Calculated properties

Formula	Case	Functional	avg. NN distance r_NN [Å]	min. Te–1NN distance [Å]	Longest Te–X distance (X = first-shell neighbor) [Å]
rock-salt barium telluride	+3.6% strain along the [001] axis, no transverse cell relaxation	PBEsol	3.475	3.475	3.600